{"formula": "a free-standing (001) film of 6 cation layers cut from monoclinic (P21/c) Hf0.5Zr0.5O2", "case": "Hf and Zr in alternate planes, 2×1 cell, bare, doped with 2 Sm for Hf and 1 O vacancy per 53 Å² cell, dopants in the outermost cation layer at the face with the lower vacuum level before doping", "xc": "r2SCAN+rVV10", "remark": "not checked against measurements", "solution energy of Sm taking up bixbyite Sm2O3 and giving off monoclinic HfO2 [eV per Sm]": -0.408, "change in the vacuum-level step ΔE_vac due to doping (high-E_vac minus low-E_vac surface, labeled before doping) [eV]": 1.45}
{"formula": "freestanding (001)-oriented monoclinic ZrO2 (P21/c) thin film with a thickness of 6 cation layers", "case": "2×1 cell, bare, doped with 2 Sm for Zr and 1 O vacancy per 54 Å² cell, dopants in the second cation layer", "xc": "one-shot HSE06 on r2SCAN+rVV10 orbitals and geometries", "remark": "not checked against measurements; includes a lasting rearrangement of the host", "solution energy of Sm taking up bixbyite Sm2O3 and giving off monoclinic ZrO2 [eV per Sm]": -0.199}